First-principles data

| crystal | system | method | bond length r(Li–Au) at the defect centre (64-site cell, one-point Brillouin-zone sampling) [Å] |
|---|---|---|---|
| diamond cubic Si | lithium in an interstitial position next to gold at a substitutional site, charge state -2, C_3v symmetry | RPBE at r2SCAN's lattice | 2.428 |